{"compound": "HF on the (211) surface of rhodium", "method": "r²SCAN+rVV10//rev-vdW-DF2", "remark": "the same calculation in rev-vdW-DF2 missed its lab check on binding energies; the slab's lower magnetic state isn't used", "harmonic Gibbs free energy of adsorption at 10 Pa and 200 °C [eV]": 0.50, "harmonic Gibbs free energy of adsorption at 10 Pa and 300 °C [eV]": 0.69, "harmonic Gibbs free energy of adsorption at 10 Pa and 400 °C [eV]": 0.88}
{"compound": "amorphous Al2O3 with 7.2 OH per nm²", "system": "reaction O-H* + EtI → O-C2H5* + HI (EtI = iodoethane), 1.11 nm² cell", "method": "r²SCAN+rVV10", "remark": "one patch of a glass that a learned potential made; other bonds change too; the slab has a lower form", "d(C–O) of the new bond in the product [Å]": 1.40}